crystal, space group, case, functional, Cu-Li bond length (most elongated bond of this type) under a tensile strain of 8.1% [Å], Cu-Li bond length (most elongated bond of this type) under a tensile strain of 8.8% [Å], Cu-Li bond length (most elongated bond of this type) under a tensile strain of 10% [Å]
copper (Cu), #225, "ordered substitutional alloy with Li occupying 1/16 of the Cu sites, neutral Im-3m Cu15Li cell, [110] uniaxial tensile loading, all other stresses relaxed to zero", DFT (r2SCAN), 2.751, 2.767, 2.797